| Crystal | Symmetry | System | Theory | Result |
|---|---|---|---|---|
| NbCoPd4 | P4/nmm, No. 129 | double counting: fixed, bands: r2scan, kelvin: 600 | r²SCAN+DMFT at 600 K with a fixed double counting, paramagnetic | calculated paramagnetic-phase band gap from dynamical mean-field theory 0.0 eV |
| MnCrF7 | P-1, No. 2 | - | r²SCAN+U+rVV10 | net magnetic moment μ 0.00 μ_B/atom |
| CsK4BaMg8Ga8(NO)F48·2H2O | P1, No. 1 | (010) slab | r2SCAN meta-GGA | γ_surf 0.58 J m⁻² |
| AuSb4P5 | P2/m, No. 10 | - | r²SCAN+rVV10 | mass density 5.59 g/cm^3; energy above the convex hull of competing phases 160 meV/atom; atomisation energy per atom 3.15 eV per atom; Fermi-level density of states 0.12 per eV per atom |
| LiB3O2N2 | P-4m2, No. 115 | - | r2SCAN meta-GGA | bulk modulus B 254 GPa |
| Cs5Ge2TeS6 | P21/c, No. 14 | - | r2SCAN meta-GGA | shear modulus μ 6 GPa; Young's modulus of elasticity 16 GPa |
| Zr3N | Pnma, No. 62 | temperature: 1200 | PET-MAD corrected by r²SCAN | difference between the highest and lowest linear thermal expansion coefficients along the crystallographic axes over 300–1200 K, from molecular dynamics with a DFT-corrected machine-learning potential 2.0 ppm/K |
| NaBa2Cu2O5 | Immm, No. 71 | - | r²SCAN linear response | Curie-Weiss temperature from linear response -9 K |
| Ta2Ni8Cu2Zn5Al3 | R-3m, No. 166 | - | r2SCAN meta-GGA | ΔHf -0.34 eV per atom |
| zinc-blende GaBi | F-43m | - | r²SCAN+rVV10 | mass density 7.34 g/cm^3; energy above the convex hull of competing phases 5 meV/atom; atomisation energy per atom 2.78 eV per atom; Fermi-level density of states 0.05 per eV per atom |
| Al3C2 | C2/c, No. 15 | - | r2SCAN meta-GGA | net magnetic moment μ 0.00 μ_B/atom |
| Mg4Mn3Ga3 | Im-3, No. 204 | - | r2SCAN meta-GGA | mass density 4.44 g/cm^3; energy above the convex hull of competing phases 84 meV/atom; atomisation energy per atom 2.59 eV per atom; Fermi-level density of states 0.45 per eV per atom |
| Nb4Si | P21/m, No. 11 | - | r2SCAN meta-GGA | average volume per atom 17.2 Å3/atom |
| FeSbO4 | Cmmm, No. 65 | - | r²SCAN+U+rVV10 | average volume per atom 11.0 Å3/atom |
| Bi2CrSbS6 | P21/m | - | r²SCAN+rVV10 | mass density 5.81 g/cm^3; energy above the convex hull of competing phases 18 meV/atom; atomisation energy per atom 3.57 eV per atom |
| AlGe5Bi2 | C2/m, No. 12 | - | r²SCAN+rVV10 | mass density 6.49 g/cm^3; energy above the convex hull of competing phases 63 meV/atom; atomisation energy per atom 3.58 eV per atom; Fermi-level density of states 0.22 per eV per atom |
| Cu2MnHfS4 | P21/m, No. 11 | - | r²SCAN+rVV10 | mass density 5.45 g/cm^3; energy above the convex hull of competing phases 39 meV/atom; atomisation energy per atom 4.84 eV per atom |
| TaMnAl | Cmcm, No. 63 | (110) slab | r2SCAN meta-GGA | work function φ 4.15 eV |
| BaCuZnF7 | P21/c, No. 14 | - | r2SCAN meta-GGA | ΔHf -2.77 eV per atom |
| Fe2Ni | I4/mmm, No. 139 | (102) slab | DFT (PBEsol) | γ_surf 2.78 J m⁻² |
| Hg2Te | Imm2, No. 44 | - | r²SCAN+rVV10 | ΔHf -0.06 eV per atom |
| Co8B | Fm-3m, No. 225 | (110) slab | r2SCAN meta-GGA | work function φ 4.61 eV |
| Cu5AlO4 | P-3m1 | - | r2SCAN meta-GGA | net magnetic moment μ 0.00 μ_B/atom |
| Ba2V3(PF6)F18 | P1, No. 1 | - | HSE06 hybrid DFT | mass density 3.14 g/cm^3; energy above the convex hull of competing phases -2 meV/atom |